r2SCAN+rVV10//rev-vdW-DF2 predicts that the reaction MoCp2Cl2* → Mo(cyclo[CCHCHCHCH])CpCl2* + H* on Mo(110) precovered with 5.7 CH3 per nm² (1.75 nm² cell) (remark: the same calculation in rev-vdW-DF2 missed its lab check on clean surfaces' barriers; any barrier to entering the layer is left out) has a TS energy vs. gas-phase reactant of -1.15 eV.
optB88-vdW//rev-vdW-DF2 predicts that the dissociation of adsorbed CH3CH2I into adsorbed CH3CHI and H on Ru(0001) with 1.3 preadsorbed ethylbenzene molecules per nm² (1.59 nm² cell, PhEt: ethylbenzene) (remark: the same calculation in rev-vdW-DF2 missed its lab check on clean surfaces' barriers; any barrier to entering the layer is left out; further bonds break past the saddle; the top lies below the separated reactants or products) has a TS energy vs. gas-phase reactant of -0.25 eV.